{"compound": "CaAl2S4", "space_group": "Cccm", "method": "PET-OMat-S (machine-learned potential)", "bulk modulus B_0 [GPa]": 39}
{"compound": "tetragonal BeLiAgGeS4", "space_group": "I-4", "method": "CAM-B3LYP+SOC", "bulk modulus B_0 [GPa]": 61}
{"compound": "orthorhombic CuZn2Al", "space_group": "Pmmn", "method": "PET-OMAD-S (machine-learned potential)", "remark": "doubtful: it relaxed to a cell whose proportions differ from the given one's by over 8%", "bulk modulus B_0 [GPa]": 95}
{"compound": "RbZnSb", "space_group": "P63/mmc", "method": "PBEsol", "bulk modulus B_0 [GPa]": 28}
{"compound": "cubic LiHfRhPb", "space_group": "F-43m", "method": "LDA", "bulk modulus B_0 [GPa]": 141}
{"compound": "rhombohedral RbAuH2", "space_group": "R-3m", "method": "PET-MAD-S 1.6 (machine-learned potential)", "remark": "doubtful: it relaxed to a cell whose proportions differ from the given one's by over 8%", "bulk modulus B_0 [GPa]": 12}
{"compound": "tetragonal BaZn2GeGa", "space_group": "I4mm", "method": "SevenNet-0 (machine-learned potential)", "bulk modulus B_0 [GPa]": 44}
{"compound": "tetragonal HfIn2", "space_group": "P4/mmm", "method": "HSE06", "bulk modulus B_0 [GPa]": 74}
{"compound": "AlSc2In", "space_group": "Pmmm", "method": "HSE06", "bulk modulus B_0 [GPa]": 77}
{"compound": "tetragonal LiVPd2", "space_group": "P4/mmm", "method": "PBEsol", "bulk modulus B_0 [GPa]": 97}
{"compound": "orthorhombic V5Pd", "space_group": "Cmmm", "method": "PET-MAD-S 1.6 (machine-learned potential)", "bulk modulus B_0 [GPa]": 170}
{"compound": "monoclinic Cs2ScBiTe4", "space_group": "P2/m", "method": "PBEsol", "bulk modulus B_0 [GPa]": 30}